According to ωB97M-V//ωB97X-D3(BJ), the gas-phase dissociation AlCl2(dmp)⁺ → AlCl2 + dmp⁺ (rearranged) (dmp: 3-dimethylaminopropyl) (remark: not checked against measurements) has a dissociation energy at 0 K of 1.41 eV.

According to ωB97M-V//ωB97X-D3(BJ), the unimolecular decomposition AsOBr3⁻ → O⁻ + AsBr3 in vacuum (remark: not checked against measurements) has a dissociation energy at 0 K of 4.59 eV.

According to ωB97M-V//ωB97X-D3(BJ), Fe⁺ production from gas-phase FeS⁺ by loss of atomic sulfur (remark: not checked against measurements; a ground state's spin is unsure) has a dissociation energy at 0 K of 2.93 eV.

At the ωB97M-V//ωB97X-D3(BJ) level, the gas-phase dissociation SnF4(NHMe2)⁻ → SnF3(NHMe2)⁻ (as loosely held pieces) + F (remark: not checked against measurements) shows a dissociation energy at 0 K of 2.88 eV.

According to ωB97M-V//ωB97X-D3(BJ), the gas-phase dissociation As(vinyl)2⁺ → As(vinyl)⁺ + C2H3 (remark: not checked against measurements) has a dissociation energy at 0 K of 3.92 eV.

At the ωB97M-V//ωB97X-D3(BJ) level, the gas-phase dissociation Pt(MeCp)Me⁻ (rearranged) → Pt(MeCp) + CH3⁻ (remark: not checked against measurements) shows a dissociation energy at 0 K of 4.35 eV.

According to ωB97M-V//ωB97X-D3(BJ), the gas-phase dissociation SiMeI3⁻ → SiMeI2 + I⁻ (remark: not checked against measurements) has a dissociation energy at 0 K of 1.42 eV.

According to ωB97M-V//ωB97X-D3(BJ), the gas-phase dissociation SiCl4(PMe3)⁺ (in loosely held pieces) → SiCl4 + PMe3⁺ (remark: not checked against measurements) has a dissociation energy at 0 K of 0.34 eV.